Relaxed structures from a DFT study of Cr on Si's site at the C core of the 90° Shockley partial in SiC (F-43m)

They can include metastable forms and reference structures, such as a clean host or a free molecule. Learned potentials proposed many of the starting structures, and made any amorphous part.

The defect in the dipole's cell (C288CrSi287, net moment 2 μB), relaxed in r2SCAN:
576
Lattice="15.0888 -15.1411 0.0158 16.9147 15.1411 -0.0209 0 0 12.3218" pbc="T T T"
Si 17.454 -12.285 0.011
Si 13.832 -9.781 0.008
C 8.442 -7.876 0.015
Si 15.608 -7.255 0.006
C 15.647 -5.364 0.005
C 20.931 -5.381 0.007
Si 22.705 -4.79 0.024
Si 6.6 -4.691 0.011
Si 17.435 -4.734 0.004
C 22.764 -2.901 0.029
C 27.848 -2.929 0.013
C 6.524 -2.801 0.006
C 17.544 -2.844 0.001
Si 2.872 -2.194 0.011
Si 14.037 -2.198 0.002
C 2.612 -0.307 0.033
C 14.297 -0.315 0.003
Si 0.806 0.321 0.004
Si 6.049 0.362 0.017
C 27.245 2.149 -0.002
C 16.278 2.211 -0.002
Si 18.078 2.844 -0.006
Si 12.824 2.896 0
C 18.153 4.735 0
C 23.542 4.701 0.029
C 12.867 4.761 0.005
Si 25.35 5.336 0.001
Si 14.629 5.375 0.003
Si 19.948 5.359 0.004
C 9.34 7.237 -0.002
C 14.637 7.252 0.006
C 19.966 7.257 0.001
Si 11.105 7.845 0.02
Si 16.4 7.887 0
Si 21.754 7.894 0.006
C 11.084 9.706 0.048
C 16.363 9.774 -0.003
C 21.73 9.794 -0.004
Si 12.83 10.347 0.008
Si 18.126 10.41 -0.007
C 18.029 12.299 -0.014
Si 14.469 12.906 -0.015
Si 10.915 0.499 0.138
Si 23.524 2.776 0.055
Si 24.54 -2.331 0.171
C 25.113 -0.533 0.696
Si 8.813 0.504 1.166
C 9.411 -2.731 1.448
C 26.618 -0.51 1.359
C 13.044 -12.937 1.544
Si 14.808 -12.297 1.549
C 14.735 -10.407 1.548
C 20.029 -10.367 1.53
Si 11.129 -9.804 1.55
Si 16.504 -9.772 1.547
C 11.13 -7.885 1.546
C 16.491 -7.885 1.545
C 21.776 -7.884 1.538
Si 12.93 -7.254 1.547
Si 18.262 -7.251 1.544
C 12.968 -5.352 1.547
C 18.295 -5.369 1.544
C 7.55 -5.293 1.547
Si 20.07 -4.754 1.546
Si 9.368 -4.659 1.507
Si 14.774 -4.73 1.546
C 20.156 -2.869 1.541
C 14.883 -2.837 1.548
Si 11.34 -2.151 1.526
Si 16.7 -2.205 1.54
C 22.18 -0.382 1.491
C 16.94 -0.318 1.526
Si 18.765 0.313 1.5
Si 30.168 0.309 1.512
C 3.258 2.229 1.533
C 13.648 2.218 1.541
C 18.958 2.201 1.529
C 8.448 2.317 1.466
Si 26.264 2.727 1.548
Si 15.425 2.848 1.541
Si 20.79 2.809 1.534
Si 4.98 2.904 1.516
Si 10.199 2.944 1.525
C 15.495 4.735 1.542
C 20.844 4.714 1.542
C 26.241 4.668 1.537
C 10.219 4.792 1.539
Si 6.696 5.4 1.507
Si 11.989 5.376 1.545
Si 17.274 5.369 1.54
C 17.29 7.259 1.541
C 22.665 7.26 1.549
Si 13.749 7.868 1.548
Si 19.07 7.894 1.54
C 19.04 9.789 1.536
Si 15.463 10.393 1.538
Si 20.819 10.435 1.535
C 15.371 12.278 1.526
Si 17.108 12.931 1.524
C 16.884 14.821 1.519
Si 23.547 -7.298 1.551
Si 7.544 -7.226 1.558
C 23.545 -5.449 1.56
Si 25.297 -4.848 1.627
C 3.823 -2.81 1.555
Si 21.931 -2.273 1.556
Si 26.981 -2.345 1.568
Si 5.609 -2.142 1.568
C 5.334 -0.256 1.613
C 11.758 -0.3 1.589
Si 3.478 0.344 1.564
Si 13.502 0.327 1.559
C 24.377 2.111 1.644
Si 22.65 5.339 1.567
C 11.99 7.238 1.557
C 13.716 9.743 1.551
C 25.275 -3.008 1.72
Si 23.927 0.227 1.885
C 9.093 -0.276 2.893
Si 8.602 -2.103 3.021
C 29.285 -0.339 3.019
Si 21.344 0.27 3.02
Si 27.415 0.257 2.975
Si 7.577 2.946 3.014
C 7.579 4.8 3.042
C 15.711 -12.926 3.088
Si 17.461 -12.286 3.092
C 12.048 -10.422 3.087
C 17.393 -10.402 3.086
Si 13.832 -9.783 3.087
Si 19.148 -9.761 3.081
C 8.441 -7.881 3.094
C 13.823 -7.887 3.085
C 19.132 -7.888 3.083
Si 15.608 -7.257 3.085
Si 20.896 -7.275 3.08
Si 10.237 -7.229 3.083
C 15.648 -5.366 3.084
C 20.906 -5.417 3.085
C 10.258 -5.301 3.07
Si 22.673 -4.847 3.093
Si 12.083 -4.704 3.086
Si 17.434 -4.736 3.083
Si 6.652 -4.633 3.093
C 22.681 -3.02 3.091
C 27.858 -2.915 3.113
C 12.167 -2.805 3.096
C 17.539 -2.848 3.08
C 6.646 -2.666 3.091
Si 2.865 -2.196 3.089
Si 14.027 -2.192 3.09
Si 19.33 -2.223 3.078
C 2.621 -0.305 3.088
C 14.299 -0.309 3.111
C 19.551 -0.334 3.056
Si 0.82 0.323 3.071
Si 10.865 0.346 3.091
Si 16.107 0.323 3.086
C 11.015 2.235 3.06
C 16.285 2.211 3.078
C 21.656 2.159 3.094
C 27.241 2.16 3.063
C 5.82 2.352 3.068
Si 18.085 2.842 3.073
Si 29.029 2.818 3.059
Si 12.79 2.852 3.076
C 12.847 4.731 3.084
C 18.158 4.736 3.078
C 23.543 4.686 3.125
Si 25.351 5.331 3.084
Si 9.342 5.396 3.074
Si 14.618 5.36 3.082
Si 19.954 5.362 3.081
C 9.339 7.249 3.083
C 14.63 7.24 3.086
C 19.976 7.268 3.079
Si 11.109 7.841 3.103
Si 16.396 7.882 3.081
Si 21.769 7.912 3.084
C 11.095 9.692 3.132
C 16.36 9.769 3.078
C 21.761 9.834 3.075
Si 12.832 10.349 3.099
Si 18.123 10.408 3.074
C 18.025 12.297 3.065
Si 14.47 12.913 3.061
Si 6.012 0.501 3.215
Si 23.53 2.761 3.18
Si 24.363 -2.349 3.267
C 23.842 -0.514 3.744
Si 8.105 0.51 4.25
C 22.306 -0.501 4.408
C 8.437 2.32 4.549
C 13.036 -12.939 4.622
Si 14.806 -12.301 4.628
C 14.733 -10.409 4.628
C 20.028 -10.364 4.63
Si 11.148 -9.78 4.628
Si 16.502 -9.774 4.627
C 11.14 -7.872 4.622
C 16.489 -7.887 4.626
C 21.778 -7.881 4.621
Si 18.259 -7.255 4.623
Si 23.548 -7.286 4.638
Si 7.543 -7.228 4.635
Si 12.936 -7.248 4.624
C 12.974 -5.352 4.622
C 18.289 -5.376 4.624
C 23.547 -5.43 4.646
C 7.549 -5.297 4.632
Si 20.063 -4.767 4.623
Si 9.365 -4.661 4.622
Si 14.777 -4.73 4.624
C 20.139 -2.893 4.621
C 3.806 -2.828 4.623
C 14.889 -2.841 4.624
C 9.404 -2.733 4.619
Si 21.91 -2.329 4.612
Si 26.965 -2.276 4.636
Si 16.702 -2.205 4.621
Si 5.574 -2.143 4.628
C 26.739 -0.383 4.556
C 16.943 -0.319 4.621
Si 3.416 0.336 4.647
Si 13.439 0.338 4.648
Si 18.745 0.316 4.603
Si 30.155 0.308 4.574
C 3.251 2.23 4.622
C 13.636 2.219 4.621
C 18.948 2.206 4.616
Si 15.422 2.845 4.617
Si 20.773 2.823 4.618
Si 26.339 2.808 4.634
Si 4.976 2.909 4.62
Si 10.193 2.899 4.598
C 15.493 4.732 4.621
C 20.837 4.724 4.624
C 26.278 4.714 4.619
C 10.215 4.764 4.609
Si 22.645 5.347 4.644
Si 6.698 5.399 4.593
Si 11.984 5.366 4.626
Si 17.273 5.365 4.619
C 11.989 7.23 4.639
C 17.289 7.255 4.62
C 22.662 7.265 4.627
Si 13.749 7.862 4.629
Si 19.068 7.889 4.619
C 13.72 9.735 4.631
C 19.036 9.782 4.613
Si 15.464 10.394 4.618
Si 20.813 10.426 4.613
C 15.373 12.284 4.606
Si 17.111 12.932 4.604
C 16.89 14.824 4.587
Si 25.304 -4.83 4.684
C 25.282 -2.978 4.74
Si 11.297 -2.154 4.651
C 5.161 -0.281 4.682
C 11.578 -0.27 4.694
C 24.557 2.144 4.735
Si 24.995 0.26 4.954
C 7.824 -0.283 5.961
Si 21.513 0.264 6.047
Si 8.32 -2.136 6.093
C 19.637 -0.337 6.103
C 29.361 -0.341 6.129
Si 27.569 0.262 6.088
C 21.687 2.163 6.134
C 5.872 2.257 6.145
Si 7.586 2.933 6.102
C 7.578 4.789 6.128
Si 9.344 5.384 6.148
C 18.031 12.299 6.148
Si 14.473 12.906 6.146
C 15.706 -12.926 6.171
Si 17.455 -12.285 6.173
C 12.052 -10.414 6.17
C 17.393 -10.397 6.168
Si 13.835 -9.778 6.17
Si 19.147 -9.743 6.163
C 8.442 -7.877 6.176
C 13.824 -7.882 6.167
C 19.137 -7.869 6.164
Si 15.609 -7.254 6.167
Si 20.907 -7.255 6.162
Si 10.241 -7.238 6.163
C 15.647 -5.363 6.166
C 20.93 -5.381 6.167
C 10.273 -5.326 6.15
Si 22.703 -4.788 6.184
Si 6.6 -4.691 6.171
Si 12.092 -4.715 6.162
Si 17.435 -4.734 6.164
C 22.757 -2.9 6.186
C 27.849 -2.922 6.171
C 6.524 -2.8 6.166
C 12.198 -2.823 6.161
C 17.543 -2.845 6.162
Si 2.873 -2.193 6.173
Si 14.037 -2.198 6.164
Si 19.341 -2.221 6.153
C 2.614 -0.307 6.194
C 14.298 -0.315 6.165
Si 0.809 0.322 6.167
Si 16.097 0.322 6.153
Si 6.049 0.362 6.178
C 16.278 2.21 6.159
C 27.265 2.158 6.165
C 11.071 2.344 6.153
Si 18.078 2.844 6.154
Si 23.541 2.766 6.215
Si 29.041 2.83 6.154
Si 12.824 2.895 6.161
C 18.152 4.734 6.16
C 23.546 4.691 6.183
C 12.868 4.761 6.167
Si 25.35 5.336 6.162
Si 14.63 5.374 6.164
Si 19.947 5.359 6.162
C 9.341 7.239 6.158
C 14.638 7.251 6.167
C 19.965 7.257 6.161
Si 11.106 7.847 6.18
Si 16.401 7.887 6.161
Si 21.753 7.896 6.164
C 11.085 9.709 6.207
C 16.364 9.773 6.158
C 21.729 9.796 6.155
Si 12.831 10.35 6.168
Si 18.127 10.41 6.154
Si 24.527 -2.325 6.329
Si 10.915 0.499 6.299
C 25.062 -0.502 6.762
Si 8.813 0.504 7.327
C 26.591 -0.498 7.481
C 9.412 -2.73 7.609
C 22.177 -0.374 7.65
C 8.448 2.318 7.626
C 13.048 -12.936 7.708
Si 14.81 -12.296 7.712
C 14.736 -10.406 7.709
C 20.029 -10.367 7.691
Si 11.13 -9.802 7.711
Si 16.504 -9.772 7.708
C 11.13 -7.884 7.707
C 16.492 -7.884 7.706
C 21.776 -7.883 7.699
Si 12.93 -7.253 7.708
Si 18.262 -7.251 7.705
Si 23.547 -7.296 7.711
Si 7.544 -7.224 7.717
C 12.969 -5.351 7.708
C 18.295 -5.368 7.705
C 23.544 -5.447 7.72
C 7.55 -5.292 7.707
Si 20.07 -4.753 7.706
Si 9.369 -4.658 7.668
Si 14.775 -4.729 7.707
C 20.156 -2.867 7.701
C 3.824 -2.81 7.717
C 14.884 -2.837 7.709
Si 21.93 -2.27 7.715
Si 26.971 -2.334 7.718
Si 11.341 -2.151 7.688
Si 16.702 -2.204 7.701
Si 5.609 -2.142 7.729
C 16.943 -0.318 7.69
Si 3.478 0.344 7.726
Si 13.503 0.327 7.72
Si 18.768 0.313 7.662
Si 30.169 0.311 7.676
C 3.258 2.229 7.695
C 13.648 2.218 7.702
C 18.96 2.201 7.688
Si 26.266 2.731 7.709
Si 15.425 2.848 7.701
Si 20.79 2.812 7.689
Si 4.98 2.904 7.677
Si 10.199 2.944 7.685
C 15.496 4.735 7.703
C 20.843 4.717 7.699
C 26.241 4.671 7.697
C 10.219 4.793 7.699
Si 22.648 5.346 7.718
Si 6.696 5.401 7.668
Si 11.989 5.377 7.705
Si 17.274 5.369 7.701
C 11.99 7.239 7.717
C 17.291 7.259 7.702
C 22.664 7.265 7.704
Si 13.749 7.868 7.708
Si 19.07 7.894 7.7
C 13.716 9.743 7.71
C 19.04 9.789 7.697
Si 15.463 10.393 7.699
Si 20.82 10.435 7.695
C 15.371 12.279 7.687
Si 17.108 12.931 7.686
C 16.884 14.821 7.681
Si 25.296 -4.846 7.784
C 5.335 -0.255 7.774
C 11.759 -0.3 7.75
C 24.375 2.121 7.806
C 25.27 -3.002 7.87
Si 23.931 0.249 8.005
C 9.093 -0.276 9.054
Si 27.38 0.254 9.141
C 12.047 -10.423 9.248
C 17.393 -10.402 9.248
Si 13.831 -9.783 9.248
Si 19.148 -9.761 9.242
C 13.823 -7.887 9.246
C 19.132 -7.888 9.244
Si 15.608 -7.256 9.246
Si 20.896 -7.275 9.241
Si 10.237 -7.227 9.244
C 15.649 -5.366 9.245
C 20.906 -5.416 9.246
C 10.258 -5.299 9.231
Si 12.083 -4.703 9.247
Si 17.435 -4.735 9.244
C 17.543 -2.846 9.242
Si 19.334 -2.222 9.24
Si 8.602 -2.102 9.182
C 2.621 -0.306 9.249
C 19.562 -0.332 9.222
C 29.272 -0.339 9.175
Si 0.818 0.323 9.234
Si 16.108 0.323 9.247
Si 21.356 0.282 9.183
C 11.015 2.236 9.221
C 16.286 2.211 9.239
C 27.233 2.159 9.224
C 5.82 2.352 9.229
Si 18.085 2.843 9.233
Si 29.024 2.815 9.221
Si 7.577 2.946 9.175
Si 12.79 2.852 9.237
C 12.847 4.732 9.244
C 18.159 4.736 9.238
C 7.579 4.8 9.203
Si 25.349 5.337 9.243
Si 9.342 5.396 9.234
Si 14.619 5.36 9.243
Si 19.955 5.363 9.241
C 9.338 7.249 9.243
C 14.63 7.241 9.246
C 19.976 7.268 9.24
Si 16.396 7.882 9.242
Si 21.77 7.913 9.243
C 16.36 9.769 9.239
C 21.762 9.835 9.236
Si 18.123 10.408 9.235
C 18.025 12.296 9.227
Si 14.464 12.914 9.219
C 15.711 -12.926 9.251
Si 17.461 -12.286 9.254
C 8.442 -7.876 9.255
Si 22.672 -4.848 9.254
Si 6.652 -4.633 9.254
C 22.683 -3.019 9.252
C 27.852 -2.916 9.262
C 12.168 -2.805 9.257
C 6.646 -2.666 9.252
Si 2.865 -2.196 9.25
Si 14.028 -2.191 9.252
C 14.3 -0.308 9.273
Si 10.865 0.346 9.252
C 21.654 2.17 9.252
Si 23.516 2.797 9.324
C 23.535 4.711 9.272
Si 11.108 7.841 9.263
C 11.093 9.692 9.289
Si 12.83 10.35 9.255
Si 24.374 -2.365 9.417
Si 6.012 0.501 9.377
C 23.842 -0.536 9.84
Si 8.105 0.51 10.411
C 22.341 -0.494 10.573
C 26.737 -0.42 10.718
Si 30.143 0.306 10.735
C 8.437 2.32 10.71
C 16.884 14.824 10.747
C 13.031 -12.941 10.783
Si 14.802 -12.302 10.789
C 14.731 -10.41 10.789
C 20.028 -10.364 10.791
Si 11.146 -9.78 10.788
Si 16.501 -9.775 10.788
C 11.14 -7.871 10.783
C 16.489 -7.887 10.787
C 21.777 -7.882 10.782
Si 18.26 -7.255 10.784
Si 23.547 -7.289 10.799
Si 7.543 -7.226 10.796
Si 12.935 -7.248 10.785
C 12.974 -5.351 10.783
C 18.291 -5.374 10.785
C 23.545 -5.434 10.807
C 7.55 -5.296 10.793
Si 20.066 -4.766 10.785
Si 25.303 -4.839 10.845
Si 9.366 -4.661 10.783
Si 14.778 -4.73 10.785
C 20.147 -2.889 10.784
C 3.806 -2.829 10.785
C 14.89 -2.841 10.785
C 9.404 -2.733 10.78
Si 21.921 -2.329 10.779
Si 26.966 -2.285 10.795
Si 11.297 -2.154 10.812
Si 16.703 -2.204 10.783
Si 5.574 -2.143 10.789
C 5.161 -0.281 10.843
C 16.945 -0.318 10.782
Si 3.416 0.336 10.808
Si 13.438 0.339 10.809
Si 18.748 0.317 10.765
C 3.251 2.229 10.783
C 13.636 2.22 10.782
C 18.947 2.207 10.777
Si 15.423 2.846 10.778
Si 20.77 2.827 10.779
Si 26.317 2.804 10.785
Si 4.976 2.909 10.781
Si 10.193 2.899 10.759
C 15.493 4.733 10.782
C 20.837 4.726 10.786
C 26.276 4.718 10.779
C 10.215 4.764 10.77
Si 6.697 5.398 10.754
Si 11.984 5.366 10.787
Si 17.274 5.365 10.78
Si 22.644 5.353 10.804
C 11.988 7.231 10.799
C 17.289 7.255 10.781
C 22.662 7.269 10.789
Si 13.748 7.863 10.788
Si 19.069 7.889 10.78
C 13.718 9.736 10.79
C 19.036 9.782 10.775
Si 15.462 10.395 10.778
Si 20.814 10.425 10.774
C 15.369 12.284 10.765
Si 17.108 12.932 10.764
C 25.281 -2.988 10.899
C 11.577 -0.27 10.855
C 24.505 2.24 10.857
Cr 24.883 0.297 11.173
C 7.824 -0.283 12.122
Si 27.538 0.245 12.245
Si 21.519 0.268 12.219
C 15.705 -12.927 12.331
C 12.048 -10.418 12.33
C 17.393 -10.398 12.329
Si 19.146 -9.743 12.324
C 13.822 -7.884 12.328
C 19.137 -7.869 12.325
Si 20.907 -7.256 12.323
Si 10.241 -7.238 12.324
C 10.273 -5.326 12.311
Si 12.092 -4.715 12.323
C 12.198 -2.823 12.322
Si 19.343 -2.22 12.315
Si 8.32 -2.136 12.254
C 19.642 -0.336 12.264
C 29.353 -0.341 12.291
Si 16.096 0.323 12.313
C 21.679 2.164 12.298
C 5.872 2.256 12.305
C 11.071 2.344 12.314
Si 29.03 2.822 12.312
Si 7.586 2.933 12.263
C 7.578 4.788 12.289
Si 9.344 5.383 12.309
